Calculated properties

Q: What does harmonic transition-state theory on optB88-vdW//rev-vdW-DF2 give for the reaction SiH3N(CH3)2* → N(CH3)2* + SiH3* on Ni/Si-terminated NiSi(111) precovered with 1.9 acac per nm² (1.54 nm² cell, acac: acetylacetonate) (remark: the same calculation in rev-vdW-DF2 missed its lab check on clean surfaces' barriers; no saddle, and the path may rise further; may be too fast, as any rise to the separated fragments isn't counted)?
A: The log10 of the reaction probability per collision from the gas (300 °C, if the layer doesn't block it) is -4.9.